Q: What does DFT-HSE06 give for the (010) face of orthorhombic Cd₂HgSSe₂ (space group Cmc2₁, No. 36) (thickness t = 3.7 Å)?
A: The electron affinity is 3.73 eV.

Q: What does MS0 give for the (100) face of orthorhombic In₅PAs₄ (space group Imm2, No. 44) (thickness t = 6.4 Å)?
A: The electron affinity is 4.42 eV.

Task: estimate the DFT-r2SCAN result for the (110) surface of In2NAs (space group Pmc21) (6.7 Å film).
Answer: electron affinity 4.26 eV

Task: estimate the DFT-r2SCAN result for the (110) face of monoclinic Ba₄TeI₄ (space group C2/m, No. 12) (thickness t = 9.2 Å).
Answer: electron affinity 2.45 eV